Computed values

Hf-substituted perovskite BaZrO3 (4 Hf on Zr sites per 8 formula units), one quasi-random cell, stress-free, space group P2/m, pseudocubic axes a ≤ b ≤ c, single domain at 0 K and fixed strain by LDA (remark: the same calculation in r2SCAN+rVV10 missed its lab check; its symmetry isn't settled) -> orientationally averaged static dielectric constant 43.8, static dielectric constant along a 44.3, total (electronic + ionic) dielectric constant along b 44.4, εc(0) 42.6
HfO2 in the tetragonal P42/nmc phase with 6.25% yttrium and 3.12% molybdenum substitution on the cation sublattice, stress-free, one quasi-random Hf29Y2MoO64 cell by r²SCAN (remark: the same calculation in r2SCAN+rVV10 missed its lab check; the tetragonal cell is distorted, and is tetragonal only on average; the cell is held, and may deform if free; functionals disagree widely) -> one third of the trace of the static dielectric tensor at fixed strain 46.2, lowest principal low-frequency permittivity at constant strain, electronic plus ionic 20.3, middle eigenvalue of the static dielectric tensor at fixed strain 50.8, largest eigenvalue of the static dielectric tensor at fixed strain 67.6
(110)-oriented SrZrO3/BaZrO3 perovskite superlattice, 1 and 1 cation planes in turn, stress-free, space group P42mc, pseudocubic axes a ≤ b, single domain at 0 K and fixed strain by LDA (remark: not checked against measurements; functionals disagree on whether it's polar; the cell is polar, so this may be a frozen ferroelectric's response) -> orientationally averaged static dielectric constant 67.5, static dielectric constant perpendicular to the layers 42.0, static dielectric constant along a 42.0, total (electronic + ionic) dielectric constant along b 42.0, εc(0) 118
ZrO2:Sn (Pca2₁, Sn on 6.25% of cation sites), (111) film at -2% biaxial strain, one quasi-random Zr30Sn2O64 cell by r2SCAN+rVV10 (remark: not checked against measurements) -> one third of the trace of the static dielectric tensor at fixed strain 23.3, film k value (static, out-of-plane, fixed strain) 24.4, mean electronic dielectric constant 5.04, εaa(0) at fixed strain, a being the long axis 20.0, b-axis static k value at fixed strain 24.1, static dielectric constant along the polar c axis at fixed strain 25.9
P21/c ZrO2 with 6.25% of the cations replaced by Sc and 3.12% by W, stress-free, one quasi-random Zr29Sc2WO64 cell by r²SCAN -> one third of the trace of the static dielectric tensor at fixed strain 20.5, lowest principal low-frequency permittivity at constant strain, electronic plus ionic 16.7, middle eigenvalue of the static dielectric tensor at fixed strain 21.5, largest eigenvalue of the static dielectric tensor at fixed strain 23.4
monoclinic (P21/c) HfO2 with Y on 6.25% and Ce on 3.12% of cation sites and compensating vacancies on 1.56% of O sites, stress-free, one quasi-random Hf29Y2CeO63 cell by GGA-PBEsol -> one third of the trace of the static dielectric tensor at fixed strain 18.9, lowest principal low-frequency permittivity at constant strain, electronic plus ionic 16.0, middle eigenvalue of the static dielectric tensor at fixed strain 19.5, largest eigenvalue of the static dielectric tensor at fixed strain 21.0
P21/c HfO2 with 3.12% of the cations replaced by Mg and 3.12% by W, stress-free, one quasi-random Hf30MgWO64 cell by LDA -> one third of the trace of the static dielectric tensor at fixed strain 18.0, lowest principal low-frequency permittivity at constant strain, electronic plus ionic 14.6, middle eigenvalue of the static dielectric tensor at fixed strain 18.7, largest eigenvalue of the static dielectric tensor at fixed strain 20.6
polar orthorhombic (space group No. 29) HfO2 co-substituted with Al (3.12% of cation sites) and Y (3.12% of cation sites) plus compensating O-site vacancies (1.56% of O sites), stress-free, one quasi-random Hf30AlYO63 cell by HSE06 -> one third of the trace of the static dielectric tensor at fixed strain 21.0, εaa(0) at fixed strain, a being the long axis 18.0, b-axis static k value at fixed strain 22.6, static dielectric constant along the polar c axis at fixed strain 22.6
HfO2:La (monoclinic P21/c, 12.5 cat.% La, compensating V_O at 3.12% of O sites, dopants sequentially filling adjacent cation planes ⊥ polar-phase c axis), stress-free, Hf28La4O62 cell by LDA -> one third of the trace of the static dielectric tensor at fixed strain 19.5, lowest principal low-frequency permittivity at constant strain, electronic plus ionic 16.6, middle eigenvalue of the static dielectric tensor at fixed strain 20.2, largest eigenvalue of the static dielectric tensor at fixed strain 21.6
Ba-substituted perovskite SrTiO3 (4 Ba on Sr sites per 8 formula units), one quasi-random cell, (110) film at -2% biaxial strain, space group Ama2, pseudocubic axes a ≤ b, single domain at 0 K and fixed strain by r2SCAN+rVV10 with PBEsol's Born charges and ε∞ (remark: this method missed its lab check; for one orientation of the dopants; the cell is polar, so this may be a frozen ferroelectric's response; omits the quantum motion that keeps real SrTiO3 non-polar) -> orientationally averaged static dielectric constant 95.2, out-of-plane static dielectric constant 72.8, static dielectric constant along a 78.6, total (electronic + ionic) dielectric constant along b 78.6, εc(0) 128
LaLuO3 (perovskite), (111) film at -2% biaxial strain, space group P21/c, pseudocubic axes a ≤ b ≤ c, single domain at 0 K and fixed strain by GGA-PBEsol (remark: not checked against measurements) -> orientationally averaged static dielectric constant 29.1, out-of-plane static dielectric constant 30.4, static dielectric constant along a 33.2, total (electronic + ionic) dielectric constant along b 27.1, εc(0) 27.1
tetragonal (P42/nmc) HfO2 with Ag on 6.25% of the cation sites and compensating vacancies on 4.69% of the O sites, stress-free, one quasi-random Hf30Ag2O61 cell by GGA-PBEsol (remark: the same calculation in r2SCAN+rVV10 missed its lab check; the tetragonal cell is distorted, and is tetragonal only on average) -> one third of the trace of the static dielectric tensor at fixed strain 27.6, lowest principal low-frequency permittivity at constant strain, electronic plus ionic 23.8, middle eigenvalue of the static dielectric tensor at fixed strain 26.3, largest eigenvalue of the static dielectric tensor at fixed strain 32.7